* bare TiN(100), ordered monolayer of the alkyne C6H10 (R-C≡CH → RCC* + ½ H2, R = butyl), 3.2 molecules per nm², 2 per cell: rev-vdW-DF2 (remark: this kind of calculation missed its lab check) monolayer thickness (top atom of the uncoated surface to top atom of the molecules, excluding H) 4.8 Å
* pristine W(110), N atom (bonded to 2 C and Hf) of intact adsorbed Hf(NMe2)4, areal coverage of 0.88 per square nanometer: r²SCAN ΔSCF on r²SCAN+rVV10 geometries (remark: not checked against measurements; at best metastable, as a reacted form is lower; the hole is probably overscreened in this small cell; a charge-transfer final state, so the main line may lie higher) N 1s XPS chemical shift vs. N bonded to 2 C and Hf in tetrakis(dimethylamido)hafnium vapor with the work function of the adsorbate-free surface added 0.18 eV, final-state (screening) part of the N 1s shift (relative to N bonded to 2 C and Hf in gaseous Hf(NMe2)4, after adding the adsorbate-free surface's work function) -1.53 eV
* (110) surface of MgF2, ligand transfer F* + Si(CH3)4 → CH3* + SiF(CH3)3, which hands CH3 to a top Mg atom (originally bonded to 5 F), surface unit cell of 1.58 nm²: r²SCAN+rVV10 r(C-Mg) at the TS, bond formed 2.27 Å, r(Si-F) at the TS, bond formed 1.93 Å, Si-C separation at the saddle point (bond broken in the reaction) 2.48 Å, r‡(F-Mg), shorter of two cleaved bonds 2.07 Å, F–Mg distance at the saddle point, longer of two bonds broken by the reaction 2.07 Å, lower bound on the imaginary frequency of the transition state 346 cm^-1
* ScCuSi [P-62m], r2SCAN structure: LAK ρλ along the a axis at constant λ 62.9 ×10⁻¹⁶ Ω m², product of bulk resistivity and electron mean free path for current along c, with constant mean free path 27.7 ×10⁻¹⁶ Ω m², ρλ product (constant mean free path, from the direction-averaged conductivity) 44.2 ×10⁻¹⁶ Ω m²
* bare Ru(0001) surface, HfCl4 adsorbed on a full inhibitor layer of ethanol (bound by EtOH → C2H5O* + ½ H2; 5.7 per nm²), 1.57 nm² surface unit cell: r²SCAN+rVV10 (remark: not checked against measurements; it binds more strongly between the inhibitors) molecular E_ads, negative for exothermic adsorption -0.22 eV
* amorphous SiO2 surface bearing 4.1 OH groups per nm², reaction O-H* + Ru(tmm)(CO)3 → O-Ru(CO)3(tmm·H)* (Ru(tmm)(CO)3 = tricarbonyl(trimethylenemethane)ruthenium) at a full inhibitor layer of butyltrihydroxysilane (bound by Si(nBu)(OH)3 + H* → SiC4H11O2* + H2O; 2.8 per nm²), less one molecule per cell,, 1.45 nm² surface unit cell: optB88-vdW//r²SCAN+rVV10 (remark: not checked against measurements; one patch of a glass that a learned potential made; the slab has a lower form) energy of the transition state with respect to the separated reactants 0.04 eV, surface reaction barrier starting from the adsorbed state 0.95 eV, ETS(inhibited) − ETS(uninhibited), each at its best site 0.14 eV, reaction energy before product desorption, relative to the separated reactants -0.91 eV
* wurtzite GaN with Mg on 25% of the cation sites and W on 8.33% of the cation sites, stress-free, one quasi-random Ga32Mg12W4N48 cell: r2SCAN (remark: not checked against measurements) piezoelectrically stiffened longitudinal sound velocity along the c axis 7.03 km/s
* Cu2O(100) slab with 5.6 bridge-bonded OH per nm² (native Cu oxide model), reaction O-H* + MoOCl4 → O-MoOCl3* + HCl, 1.43 nm² surface unit cell: rev-vdW-DF2//r²SCAN+rVV10 (remark: not checked against measurements) reaction energy before product desorption, relative to the separated reactants -1.50 eV, reaction energy to the fully separated products, referenced to the separated reactants -1.37 eV, gaseous product desorption energy 0.13 eV
* amorphous Al2O3 with 7.2 OH per nm², reaction CoCp(CO)2 → Co(CO)2* + C5H5* (CoCp(CO)2 = dicarbonyl(cyclopentadienyl)cobalt), 1.11 nm² cell: r²SCAN+rVV10 (remark: one patch of a glass that a learned potential made; other bonds change too; the saddle covers only part of the step; the slab has a lower form) dTS(Co–O) of the bond formed in the reaction 1.96 Å, dTS(C–Al) of the bond formed in the reaction 2.16 Å, smallest of the 5 scissile cobalt–carbon bond distances at the transition state 2.61 Å, longest of the 5 scissile Co–C bond lengths in the TS geometry 3.84 Å, lower bound on the imaginary frequency of the transition state 27 cm^-1
* In-Ga-Zn oxide (amorphous, 1:1:2 metal atomic ratio), O atom (neighbours Ga at 1.86 Å (which has 4 O), Zn at 2.09 Å (3 O), In at 2.12 Å (6 O), Zn at 2.13 Å (4 O); 3.5 Å from the defect) at an O vacancy (charge 0; the missing O was bonded to 3 In and 1 Zn; nearest metals In at 1.8 Å, Zn at 1.8 Å, In at 2.2 Å, In at 2.9 Å and Zn at 3.7 Å), 1 eV smearing, energy calibration from the experimental ZnO peak position: LAK with a full core hole on r²SCAN geometries (remark: not checked against measurements; a learned potential made the glass) O K-edge XANES peak height (absolute cross section, peak 1 of 2) 1.13 Mb, X-ray absorption cross-section σ at the 2nd of 2 O K-edge peaks 1.03 Mb
* InGaZnO4 quenched into the amorphous state at 3 K ps⁻¹, Ga atom (bonded to 4 O at 1.85 to 1.95 Å), sample 7, generated by quenching, no defect introduced: r²SCAN with semicore states (remark: such values missed their lab check; a learned potential made the glass) ⁷¹Ga quadrupolar coupling constant C_Q -14.4 MHz
* substitutional Ti on the Nb site in amorphous NbN, mean across local environments, one per site: RPBE on r²SCAN geometries (remark: not checked against measurements; a learned potential made the glass) substitutional formation energy referenced to bulk Ti and bulk Nb -0.97 eV
* (11-20) 180° domain wall in wurtzite Al0.917Y0.083N, armchair inversion domain wall, one random 240-site supercell: PBEsol on r²SCAN+rVV10 geometries (remark: not checked against measurements) EDW 239 mJ/m², mean domain-wall motion barrier (rigid planar wall, one step) 248 mJ/m²
* C54 TiSi2(001) / 4 atomic planes of hcp Ti(0001) / bcc Mo(110) junction, bottom layer first, surface-cell ratio 7:19:21, strain ≤ 2.9%, close-packed rows twisted 11° at the lower interface and 0° at the upper, axes ordered a < b < c: r2SCAN (remark: this method missed its lab check; an idealized interface; a lower structure may exist) work of adhesion (between the lower TiSi2 and the Ti) 3.78 J/m², interfacial adhesion energy between the Ti and the upper Mo 4.74 J m⁻²
* bare Mo(110) surface, reaction [C2H5O]* + Ru(EtCp)2 → EtCp* + [C2H5O]Ru(EtCp) (Ru(EtCp)2 = bis(ethylcyclopentadienyl)ruthenium) at a full inhibitor layer of ethanol (bound by EtOH → C2H5O* + ½ H2; 5.9 per nm²), 1.54 nm² supercell, gas pressure 10 Pa: transition-state theory on optB88-vdW//r²SCAN+rVV10 (remark: not checked against measurements; a structure isn't fully relaxed; an inhibitor lifts off the surface, over an unknown barrier; from a constrained structure, not a true saddle; the final products' energy is unknown; with estimated vibrations) common logarithm of the net per-site reaction rate in s⁻¹ at 150 °C, competition from other reactions ignored -56.4, common logarithm of the net per-site reaction rate in s⁻¹ at 250 °C, competition from other reactions ignored -45.9, common logarithm of the net per-site reaction rate in s⁻¹ at 350 °C, competition from other reactions ignored -38.7
* GeSi3 [P-4m2], Al-on-Si substitution (AlSi), ordered alloy, 2g site coordinated by 2 Si and 2 Ge, mean distance 2.38 Å: r2SCAN (remark: may be far off, from a poor partition) QTAIM charge of the Al atom with the defect in the -1 charge state 1.98 e